We ran r2SCAN + spin-orbit coupling on Rb₂MgSe₂O₆ (#166) and found that its energy separation of the spin-split valence bands is 0.00 meV, its coefficient α of the SOC-induced valence-band spin splitting is 0.00 eV Å, its conduction-band spin splitting is 0.00 meV and its conduction-band spin-splitting coefficient α is 0.00 eV Å. We ran DFT (r2SCAN) on Zn₃MgSr₂Si₄ (#115) and found that its worst-axis resistivity scaling figure of merit ρ0 × λ is 143 ×10⁻¹⁶ Ω m².